First-principles data

| Formula | Space group | Functional | Remark | Result |
|---|---|---|---|---|
| Ba3Mn2O8 | R-3m | r2SCAN+U | - | mean Bader basin volume (Ba) 22.8 Å³; mean Bader basin volume (Mn) 7.6 Å³; mean Bader basin volume (O) 14.8 Å³ |
| cubic YMgPtZn | F4̄3m, No. 216 | r2SCAN | - | absorption of a small sphere in water (400 to 700 nm) 29 μm²/μm³; absorption of a small sphere in water (700 to 1350 nm) 3.9 μm²/μm³ |
| monoclinic LiSm₂OsO₆ | P2₁/c, No. 14 | HSE06 | 4f levels left out | computed least direct gap 2.42 eV |
| monoclinic Na₂DySbTe₄ | P2/m, No. 10 | r2SCAN+rVV10 | - | distance to the next valence band 0.83 eV |
| cubic Tl₂ZnVF₆ | Fm3̄m, No. 225 | r2SCAN+U | - | field gradient Vzz (Tl) 0.00 ×10²¹ V/m²; field gradient Vzz (Zn) 0.00 ×10²¹ V/m²; field gradient Vzz (V) 0.00 ×10²¹ V/m²; field gradient Vzz (F) 8.12 ×10²¹ V/m²; field gradient's asymmetry (F) 0.00 |
| tetragonal Co₆GeSi | P4/mmm, No. 123 | r2SCAN | - | formation energy -0.13 eV per atom |
| monoclinic C₆H₁₀Cl₂CuN₁₄ | P2₁/c, No. 14 | r2SCAN+rVV10 | - | electron mass (along c) 3.8 m_e; electron mass (along b) 5.3 m_e |
| orthorhombic YFeAl | Imma, No. 74 | r2SCAN | - | mean Bader charge (Y) 1.43 e; mean Bader charge (Fe) -1.00 e; mean Bader charge (Al) -0.43 e |
| cubic TaIrCuGa | F4̄3m, No. 216 | HSE06 | - | computed band gap 0.96 eV |
| orthorhombic V₄Co₂Si₅ | Ibam, No. 72 | r2SCAN | - | electrons per atom (filled shells, V 3d) 4.1; band centre from the Fermi level (filled shells, V 3d) -2.06 eV; electrons per atom (filled shells, Co 3d) 8.0; band centre from the Fermi level (filled shells, Co 3d) -2.24 eV; electrons per atom (filled shells, Si 3p) 2.9; band centre from the Fermi level (filled shells, Si 3p) -4.45 eV |
| rhombohedral Bi₆GeTe₁₀ | R3̄m, No. 166 | r2SCAN+rVV10 | - | volume 34.0 Å³ per atom |
| ZrSiAs2 | Pm | HSE06 | - | computed band gap 0.00 eV |
| monoclinic YCu₂ScTe₄ | P2/m, No. 10 | r2SCAN+rVV10 shifted to the HSE06 gap | - | refractive index at 589 nm (at 17° from a) 3.72; refractive index at 589 nm (at 19° from c) 4.19; refractive index at 589 nm (along b) 4.57 |
| Zr6Co2In | Immm | r2SCAN | - | volume 20.4 Å³ per atom |
| orthorhombic Ho₄GaSbS₉ | Aea2, No. 41 | r2SCAN | - | formation energy -1.80 eV per atom |
| tetragonal Sc₂Mg₂PtCuZn₂ | P4̄m2, No. 115 | r2SCAN | - | plasma frequency 5.13 eV; rms Fermi velocity 5.71 ×10⁵ m/s; resistivity times mean free path 11.4 ×10⁻¹⁶ Ω m²; lowest plasma frequency 5.04 eV; highest plasma frequency 5.17 eV; resistivity times mean free path along best axis 11.2 ×10⁻¹⁶ Ω m² |